Relaxed structures from a DFT study of C on Al's site at the threading screw (c-type) dislocation in AlN (P63mc)

They can include metastable forms and reference structures, such as a clean host or a free molecule. Learned potentials proposed many of the starting structures, and made any amorphous part.

The defect in the dipole's cell (Al335CN336, charge +1), relaxed in r2SCAN:
672
Lattice="17.0646 -18.8737 2.4891 20.2065 18.8737 -2.4891 0 0 9.9566" pbc="T T T"
N 26.649 11.662 -1.432
N 17.372 11.689 -1.334
N 15.838 14.359 -1.333
N 20.461 11.693 -1.215
N 23.558 11.684 -1.247
N 18.921 14.404 -1.126
N 22.019 14.396 -1.072
Al 14.229 9.905 -1.01
Al 26.674 9.861 -0.886
Al 15.793 7.233 -0.811
Al 17.347 9.896 -0.762
Al 15.796 12.564 -0.829
N 20.477 17.1 -0.838
Al 25.114 7.179 -0.744
Al 20.451 9.89 -0.654
Al 23.563 9.88 -0.695
Al 25.127 12.566 -0.69
Al 18.889 7.199 -0.633
Al 21.998 7.194 -0.608
Al 18.905 12.586 -0.636
Al 22.016 12.578 -0.588
Al 17.332 4.51 -0.534
Al 23.548 4.504 -0.477
Al 17.357 15.27 -0.549
Al 20.433 4.505 -0.434
Al 20.47 15.271 -0.419
Al 18.881 1.814 -0.194
Al 21.982 1.819 -0.152
Al 25.127 1.832 -0.211
N 31.255 1.841 -0.085
N 4.928 4.514 -0.124
Al 1.827 0.882 0.048
Al 17.3 -0.881 0.121
Al 20.413 -0.881 0.133
Al 4.916 0.881 0.066
Al 32.833 0.905 0.122
Al 35.997 0.88 0.056
N 32.848 4.509 0.128
N 7.988 4.628 0.091
Al 14.11 -0.928 0.209
Al 23.51 -0.872 0.216
Al 7.951 0.927 0.238
N 9.338 2.086 0.17
N 28.026 -1.95 0.387
N 9.602 7.228 0.411
Al 15.762 -3.587 0.503
Al 26.573 -0.85 0.468
Al 6.467 3.6 0.467
Al 25.079 -3.575 0.615
N 11.16 4.522 0.593
N 29.706 4.483 0.595
N 11.157 9.92 0.566
N 29.787 -4.471 0.711
Al 11.062 1.498 0.675
Al 12.664 -3.544 0.822
Al 29.741 -1.28 0.819
Al 31.316 3.538 0.761
Al 7.986 6.361 0.809
N 12.708 7.224 0.772
Al 26.615 -6.303 0.939
Al 9.453 3.782 0.88
N 28.188 7.161 0.864
N 14.256 9.921 0.892
N 7.984 -4.503 1.041
Al 28.111 -3.685 1.038
N 12.868 1.97 1.044
N 26.636 9.857 1.014
N 31.491 -1.894 1.091
N 26.599 4.466 1.11
N 14.274 4.565 1.111
N 15.81 7.224 1.09
N 17.357 9.913 1.138
N 15.806 12.623 1.068
Al 11.131 -6.305 1.165
N 9.571 -1.747 1.209
Al 11.118 6.318 1.176
Al 29.786 6.255 1.245
N 25.08 7.173 1.152
N 20.447 9.897 1.246
N 23.543 9.887 1.205
N 25.098 12.584 1.213
Al 9.573 -9.015 1.297
Al 29.742 -6.275 1.298
N 4.912 -4.488 1.328
N 28.294 1.74 1.339
N 18.891 7.19 1.267
N 21.985 7.184 1.293
Al 12.672 9.016 1.333
N 18.908 12.612 1.264
N 22.003 12.598 1.312
N 17.362 15.319 1.346
N 17.333 4.48 1.365
N 23.527 4.473 1.423
Al 28.222 8.955 1.45
Al 8.021 -6.318 1.536
Al 9.57 -3.63 1.497
N 6.443 -1.784 1.51
N 20.428 4.477 1.467
Al 14.223 11.708 1.485
N 20.46 15.304 1.48
Al 31.325 -3.637 1.618
N 3.369 -1.777 1.641
N 34.439 -1.756 1.567
N 15.755 1.751 1.6
Al 28.208 3.647 1.599
Al 12.697 3.688 1.567
Al 26.656 6.273 1.643
Al 14.23 6.355 1.589
Al 15.783 9.019 1.631
N 18.864 1.772 1.705
N 21.97 1.777 1.745
N 25.082 1.777 1.696
Al 25.105 8.971 1.714
Al 26.657 11.634 1.652
Al 17.339 11.702 1.744
Al 15.774 14.406 1.725
Al 17.323 6.305 1.829
Al 18.887 8.997 1.805
Al 21.997 8.991 1.837
Al 23.559 11.676 1.831
Al 6.479 -3.62 1.899
N 1.829 0.92 1.95
Al 15.759 3.611 1.933
Al 20.432 6.3 1.932
Al 23.543 6.299 1.879
Al 20.449 11.689 1.862
N 17.294 -0.93 2.016
N 20.42 -0.92 2.032
N 4.919 0.927 1.972
N 32.92 0.94 2.027
N 36.019 0.918 1.955
Al 25.094 3.631 2.021
Al 18.895 14.386 1.953
Al 22.012 14.375 2.006
Al 3.372 -3.608 2.053
N 14.086 -0.979 2.13
N 23.535 -0.915 2.115
N 7.955 0.936 2.102
Al 18.866 3.606 2.105
Al 21.974 3.611 2.139
Al 32.843 -0.953 2.177
Al 7.896 -0.893 2.207
Al 10.681 -0.73 2.193
Al 14.12 0.946 2.201
Al 20.459 17.068 2.237
N 18.885 -14.374 2.299
N 18.869 -3.61 2.288
N 21.988 -3.6 2.335
Al 1.824 -0.914 2.34
Al 4.911 -0.916 2.313
Al 35.992 -0.92 2.318
N 15.763 -14.377 2.371
N 15.748 -3.623 2.399
N 26.625 -0.829 2.358
Al 17.297 0.911 2.362
Al 20.407 0.914 2.417
Al 23.506 0.926 2.444
N 10.974 0.988 2.43
N 6.485 3.624 2.373
N 17.326 -11.69 2.488
N 20.437 -11.673 2.474
N 18.88 -8.988 2.518
N 17.319 -6.302 2.498
N 20.432 -6.289 2.463
N 25.112 -3.581 2.515
Al 26.556 1.008 2.489
N 23.532 -11.63 2.606
N 15.77 -9.009 2.616
N 21.988 -8.965 2.566
N 23.552 -6.28 2.579
Al 29.206 0.843 2.583
Al 3.378 1.782 2.646
N 14.209 -11.684 2.651
N 14.207 -6.351 2.685
N 12.636 -3.694 2.728
Al 15.732 -1.772 2.742
Al 18.857 -1.781 2.699
N 29.747 -0.851 2.71
Al 34.524 1.76 2.696
N 9.558 3.701 2.738
N 31.318 3.661 2.667
N 8.032 6.337 2.709
Al 17.338 -15.296 2.827
Al 20.439 -15.294 2.828
N 25.108 -8.966 2.758
N 26.66 -6.273 2.841
Al 21.968 -1.774 2.75
Al 6.449 1.786 2.758
N 12.642 -9.01 2.863
Al 20.424 -4.474 2.949
N 28.207 -3.599 2.908
Al 25.074 -1.752 2.914
Al 14.229 -15.298 2.956
Al 18.889 -12.596 3.009
N 11.076 -11.699 2.952
Al 17.323 -4.483 2.981
Al 9.498 1.852 3.034
Al 4.922 4.49 2.951
Al 15.786 -12.598 3.092
Al 21.982 -12.58 3.071
Al 17.34 -9.901 3.129
Al 20.434 -9.883 3.107
Al 18.882 -7.184 3.08
Al 21.979 -7.168 3.124
N 11.083 -6.322 3.067
Al 23.533 -4.466 3.059
Al 31.789 1.984 3.052
N 11.159 6.292 3.077
Al 23.523 -9.856 3.235
N 9.533 -9.013 3.197
Al 15.791 -7.213 3.188
N 29.778 -6.245 3.2
Al 14.239 -4.55 3.176
Al 7.985 4.53 3.222
Al 32.922 4.543 3.162
N 29.768 6.281 3.153
N 12.708 8.993 3.234
Al 12.68 -12.588 3.317
Al 14.235 -9.899 3.298
Al 25.08 -7.171 3.315
Al 12.724 -1.971 3.32
Al 28.188 -1.759 3.272
N 7.96 -6.346 3.437
Al 26.621 -4.472 3.363
N 9.428 -3.737 3.367
N 28.107 3.795 3.382
N 28.192 8.957 3.35
N 14.262 11.7 3.383
Al 26.637 -9.858 3.492
Al 12.679 -7.218 3.463
N 31.307 -3.497 3.522
N 12.665 3.526 3.465
N 14.244 6.284 3.483
N 26.588 6.303 3.541
Al 9.569 7.208 3.482
N 15.803 8.993 3.529
Al 11.124 -9.915 3.594
Al 28.189 -7.162 3.619
N 25.077 8.981 3.614
Al 11.125 9.908 3.646
N 26.638 11.65 3.553
N 17.362 11.699 3.641
N 15.827 14.413 3.612
Al 11.101 -4.531 3.656
Al 11.074 4.507 3.69
Al 29.721 4.483 3.692
N 17.338 6.278 3.728
N 18.898 8.987 3.705
N 21.99 8.987 3.738
N 23.551 11.692 3.732
Al 9.567 -7.23 3.821
Al 29.719 -4.465 3.804
N 6.436 -3.585 3.809
N 10.966 -1.381 3.795
N 15.775 3.567 3.824
N 20.431 6.28 3.831
N 23.517 6.282 3.779
N 20.455 11.697 3.763
N 25.045 3.573 3.928
Al 12.661 7.206 3.862
Al 28.213 7.161 3.919
N 18.912 14.409 3.855
N 22.016 14.402 3.908
N 3.349 -3.577 3.953
N 18.87 3.577 4.003
N 21.964 3.578 4.037
Al 14.225 9.903 3.97
N 7.914 -0.874 4.056
N 32.819 -0.855 4.086
N 14.11 0.864 4.116
Al 26.664 9.855 4.095
Al 15.789 12.596 4.131
N 20.476 17.108 4.138
Al 7.972 -4.609 4.157
Al 9.292 -2.068 4.193
N 1.807 -0.879 4.239
N 4.893 -0.879 4.213
N 35.967 -0.873 4.213
N 28.702 1.224 4.231
Al 14.188 4.495 4.164
Al 26.66 4.522 4.219
Al 15.768 7.204 4.167
Al 25.087 7.202 4.236
Al 17.335 9.897 4.213
Al 31.165 -1.726 4.259
N 17.291 0.876 4.254
N 20.397 0.88 4.313
N 23.478 0.879 4.34
Al 12.44 1.766 4.274
Al 18.873 7.198 4.342
Al 20.442 9.893 4.324
Al 23.552 9.89 4.284
Al 18.899 12.589 4.342
Al 25.124 12.57 4.289
Al 4.91 -4.512 4.407
N 26.426 0.882 4.417
Al 17.298 4.502 4.44
Al 21.981 7.201 4.371
Al 22.011 12.584 4.39
Al 17.351 15.281 4.431
N 3.393 1.81 4.547
Al 20.412 4.507 4.544
Al 23.52 4.521 4.496
Al 6.442 -1.815 4.647
N 15.797 -1.829 4.638
N 18.882 -1.811 4.598
Al 34.383 -1.801 4.612
Al 15.688 1.805 4.617
N 34.421 1.806 4.593
Al 20.468 15.277 4.557
N 17.333 -15.264 4.729
N 20.443 -15.261 4.73
Al 3.36 -1.812 4.726
N 21.992 -1.804 4.652
N 6.532 1.811 4.66
N 20.439 -4.495 4.85
N 25.1 -1.825 4.818
Al 18.834 1.812 4.774
Al 21.928 1.816 4.82
N 31.396 1.89 4.839
N 14.219 -15.269 4.861
N 18.89 -12.577 4.91
N 17.329 -4.511 4.881
C 27.589 1.368 4.907
N 9.716 1.861 4.893
Al 24.93 1.881 4.859
N 4.952 4.504 4.854
N 15.774 -12.579 4.993
N 21.998 -12.564 4.972
N 17.337 -9.899 5.03
N 20.444 -9.879 5.009
N 18.887 -7.194 4.981
N 21.998 -7.18 5.025
N 23.556 -4.497 4.963
Al 1.835 0.882 5.03
Al 36 0.878 5.046
Al 17.36 -17.093 5.13
N 23.552 -9.861 5.135
N 15.791 -7.236 5.087
N 14.265 -4.626 5.073
N 28.301 -1.806 5.15
Al 17.332 -0.883 5.088
Al 20.421 -0.881 5.111
Al 4.95 0.878 5.056
N 8.067 4.524 5.113
N 32.892 4.543 5.063
N 12.667 -12.545 5.215
N 14.217 -9.889 5.199
N 25.117 -7.18 5.214
N 12.908 -2.087 5.156
Al 14.295 -0.931 5.235
Al 23.522 -0.875 5.2
Al 8.144 0.922 5.167
Al 32.911 0.86 5.161
N 26.684 -4.485 5.258
Al 15.798 -14.395 5.445
Al 18.894 -14.394 5.377
N 26.672 -9.869 5.392
N 12.651 -7.223 5.365
Al 18.88 -3.58 5.367
Al 21.98 -3.577 5.41
Al 26.663 -1.053 5.45
N 9.615 7.212 5.38
N 11.098 -9.906 5.497
N 28.236 -7.175 5.518
Al 20.432 -6.276 5.542
Al 15.785 -3.602 5.465
Al 6.49 3.582 5.463
N 11.158 9.907 5.545
Al 17.345 -11.699 5.565
Al 20.437 -11.685 5.551
Al 18.888 -8.987 5.595
Al 21.981 -8.971 5.646
Al 17.339 -6.291 5.572
N 11.088 -4.523 5.556
Al 25.074 -3.595 5.61
Al 29.741 1.618 5.631
N 29.712 4.362 5.616
N 11.181 4.513 5.584
Al 14.249 -11.683 5.725
Al 23.522 -11.661 5.694
Al 15.801 -9.011 5.697
N 9.538 -7.225 5.722
Al 23.533 -6.277 5.659
N 29.804 -4.473 5.699
Al 11.18 -1.508 5.65
Al 25.086 -8.972 5.836
Al 14.267 -6.361 5.777
Al 9.587 3.532 5.802
Al 31.447 3.67 5.818
Al 8.026 6.302 5.78
N 12.704 7.208 5.759
N 28.191 7.156 5.825
Al 12.681 -9.01 5.941
Al 26.641 -6.274 5.913
Al 12.794 -3.786 5.857
N 14.258 9.904 5.869
Al 11.135 -11.693 6.044
Al 28.209 -3.526 5.966
N 9.375 -1.976 6.006
N 14.26 4.494 6.046
N 26.65 9.873 5.996
N 15.836 12.575 6.032
Al 11.128 -6.322 6.131
N 7.969 -4.568 6.061
N 26.575 4.522 6.146
N 15.803 7.201 6.063
N 25.071 7.196 6.138
N 17.362 9.892 6.112
N 31.319 -1.696 6.218
N 12.674 1.736 6.214
N 27.72 1.85 6.162
Al 29.774 6.237 6.207
Al 11.116 6.295 6.166
N 18.891 7.186 6.244
N 20.45 9.896 6.225
N 23.545 9.896 6.185
N 18.917 12.603 6.243
N 25.112 12.593 6.189
Al 9.573 -9.018 6.273
Al 29.741 -6.265 6.288
N 4.908 -4.481 6.307
N 17.33 4.484 6.343
N 21.983 7.187 6.272
Al 12.674 9.002 6.312
N 22.012 12.6 6.291
N 17.385 15.31 6.338
N 20.424 4.479 6.445
N 23.513 4.478 6.397
Al 28.232 8.957 6.422
Al 8.014 -6.359 6.539
Al 9.546 -3.696 6.526
N 6.487 -1.754 6.543
N 34.444 -1.753 6.515
N 15.802 1.779 6.522
Al 12.675 3.62 6.499
Al 14.224 6.308 6.542
Al 14.236 11.69 6.454
N 20.48 15.302 6.456
Al 31.31 -3.582 6.556
N 3.378 -1.77 6.627
Al 28.106 3.623 6.566
Al 26.647 6.317 6.622
Al 15.782 9.001 6.604
Al 26.683 11.665 6.628
N 18.87 1.775 6.676
N 21.952 1.772 6.722
N 24.991 1.766 6.734
Al 25.109 8.991 6.695
Al 17.356 11.673 6.721
Al 15.835 14.321 6.718
Al 17.324 6.304 6.807
Al 18.893 8.99 6.783
Al 22.001 8.993 6.815
Al 20.459 11.686 6.841
Al 23.571 11.684 6.809
Al 6.483 -3.614 6.878
N 1.834 0.925 6.929
N 35.99 0.936 6.944
Al 15.764 3.614 6.91
Al 20.432 6.299 6.91
Al 23.54 6.303 6.858
Al 18.921 14.377 6.931
N 17.336 -17.064 7.03
Al 3.374 -3.603 7.035
N 17.332 -0.93 6.995
N 20.431 -0.921 7.013
N 4.957 0.929 6.951
N 32.9 0.986 7.022
Al 25.065 3.627 7.015
Al 22.03 14.375 6.984
N 14.29 -0.945 7.101
N 23.543 -0.923 7.1
Al 30.073 -0.718 7.107
N 8.165 0.976 7.086
Al 18.867 3.608 7.079
Al 21.969 3.608 7.115
Al 8.12 -0.95 7.154
Al 32.96 -0.868 7.185
Al 11.576 0.701 7.192
Al 14.353 0.883 7.213
Al 20.495 17.064 7.218
N 15.778 -14.376 7.344
N 18.895 -14.376 7.277
N 18.879 -3.613 7.268
N 21.991 -3.609 7.311
N 26.696 -0.976 7.318
Al 1.832 -0.91 7.32
Al 4.945 -0.912 7.296
Al 36.001 -0.906 7.297
Al 17.33 0.912 7.338
N 29.893 1.041 7.316
N 20.437 -6.296 7.442
N 15.768 -3.628 7.372
N 11.262 -1.016 7.421
Al 20.407 0.913 7.398
Al 26.535 0.904 7.415
N 6.505 3.621 7.358
N 17.332 -11.69 7.466
N 20.447 -11.68 7.453
N 18.884 -8.993 7.496
N 21.995 -8.98 7.546
N 17.325 -6.308 7.474
N 25.102 -3.609 7.507
Al 23.476 0.916 7.454
N 14.219 -11.677 7.626
N 23.556 -11.665 7.59
N 15.775 -9.007 7.597
N 23.551 -6.291 7.559
Al 3.394 1.783 7.619
N 25.111 -8.981 7.734
N 14.221 -6.342 7.678
N 12.691 -3.713 7.717
Al 18.876 -1.784 7.683
Al 21.972 -1.784 7.728
Al 6.519 1.769 7.692
Al 34.458 1.792 7.705
N 9.616 3.686 7.707
N 31.359 3.652 7.685
N 8.044 6.347 7.671
Al 17.349 -15.295 7.809
Al 20.452 -15.295 7.807
N 12.644 -9.01 7.842
N 26.664 -6.303 7.807
Al 15.8 -1.791 7.765
Al 14.256 -15.294 7.932
N 11.084 -11.716 7.948
Al 20.428 -4.481 7.929
N 28.228 -3.626 7.874
Al 25.075 -1.782 7.895
Al 4.931 4.483 7.933
Al 18.895 -12.598 7.989
N 11.088 -6.301 8.033
Al 17.333 -4.491 7.957
Al 23.525 -4.481 8.049
Al 12.751 -1.867 8.026
Al 31.37 1.82 8.025
Al 15.794 -12.596 8.072
Al 21.993 -12.591 8.053
Al 17.343 -9.901 8.11
Al 20.438 -9.889 8.087
Al 18.886 -7.189 8.059
Al 21.981 -7.18 8.104
N 29.738 6.242 8.098
N 11.163 6.314 8.067
Al 23.533 -9.878 8.212
N 9.539 -9.003 8.175
Al 15.799 -7.212 8.176
N 29.781 -6.271 8.188
Al 14.267 -4.538 8.204
Al 8.012 4.545 8.152
Al 32.925 4.499 8.194
N 12.71 9.004 8.212
Al 12.707 -12.571 8.317
Al 14.24 -9.894 8.28
Al 25.081 -7.186 8.289
Al 26.626 -4.51 8.304
Al 9.53 1.964 8.294
N 28.198 8.947 8.325
Al 12.681 -7.214 8.437
N 8.002 -6.292 8.434
N 31.425 -3.664 8.435
N 9.581 -3.539 8.424
N 12.819 3.728 8.368
N 14.285 6.338 8.443
N 14.265 11.697 8.356
Al 26.638 -9.875 8.469
Al 28.14 -1.907 8.488
N 28.197 3.467 8.456
N 26.643 6.252 8.52
Al 9.57 7.213 8.465
N 15.815 9.009 8.505
Al 11.124 -9.916 8.577
Al 28.19 -7.177 8.601
N 25.095 8.967 8.593
Al 11.123 9.906 8.623
Al 11.172 -4.518 8.655
Al 11.147 4.525 8.651
Al 29.797 4.461 8.661
N 17.353 6.285 8.71
N 18.907 8.984 8.685
N 21.999 8.981 8.716
Al 9.585 -7.215 8.81
Al 29.768 -4.485 8.765
N 6.469 -3.571 8.769
N 29.885 -1.225 8.823
N 11.285 1.363 8.784
N 15.809 3.579 8.821
N 20.445 6.277 8.811
N 23.537 6.27 8.756
Al 12.678 7.221 8.828
N 3.372 -3.577 8.934
N 25.077 3.567 8.893
Al 28.231 7.16 8.919
N 32.98 -0.843 9.041
N 18.894 3.577 8.979
N 21.987 3.575 9.014
Al 8.055 -4.503 9.115
N 8.132 -0.87 9.068
N 14.338 0.864 9.061
Al 31.541 -1.978 9.215
Al 9.8 -1.772 9.22
N 1.838 -0.881 9.218
N 4.952 -0.879 9.189
N 36.019 -0.875 9.193
N 17.355 0.877 9.237
Al 12.956 2.058 9.189
Al 26.675 4.478 9.202
Al 14.271 4.602 9.164
N 20.44 0.883 9.297
N 23.551 0.887 9.345
N 26.717 0.893 9.283
Al 4.943 -4.502 9.382
Al 28.383 1.78 9.377
N 3.373 1.813 9.517
Al 6.552 -1.809 9.562
N 18.862 -1.809 9.583
N 21.982 -1.804 9.627
Al 34.466 -1.803 9.627
N 6.455 1.828 9.588
N 34.419 1.812 9.601
N 17.338 -15.259 9.707
N 20.452 -15.26 9.706
Al 3.401 -1.811 9.697
N 15.724 -1.814 9.666
Al 15.802 1.811 9.662
N 14.229 -15.248 9.829
N 20.431 -4.493 9.829
N 25.093 -1.792 9.789
N 18.89 -12.575 9.888
N 17.307 -4.503 9.86
N 23.55 -4.489 9.948
N 12.546 -1.87 9.883
N 15.776 -12.573 9.971
N 22.001 -12.569 9.953
N 17.329 -9.889 10.01
N 20.441 -9.879 9.987
N 18.878 -7.19 9.96
N 21.992 -7.179 10.003
Al 17.351 -17.089 10.108
N 23.547 -9.865 10.11
N 15.766 -7.207 10.072
N 14.189 -4.529 10.095
N 12.67 -12.57 10.21
N 14.212 -9.889 10.178
N 25.101 -7.196 10.189
N 26.638 -4.548 10.202
N 12.637 -7.217 10.335
Al 18.867 -3.579 10.345
Al 15.798 -14.391 10.425
Al 18.898 -14.393 10.355
N 26.669 -9.869 10.37
Al 21.973 -3.574 10.392
Al 17.343 -11.693 10.544
Al 20.439 -11.686 10.53
N 11.092 -9.916 10.473
N 28.224 -7.179 10.503
Al 20.427 -6.274 10.52
N 11.07 -4.521 10.548
Al 18.885 -8.984 10.574
Al 21.979 -8.971 10.622
Al 17.328 -6.284 10.555
Al 23.529 -6.274 10.635
Al 14.246 -11.686 10.71
Al 23.527 -11.663 10.663
Al 15.788 -8.996 10.676
N 9.543 -7.219 10.708
Al 14.226 -6.309 10.749
Al 25.078 -8.979 10.813
Al 12.675 -9.006 10.918
Al 11.123 -11.712 11.009
N 17.334 -17.061 12.005
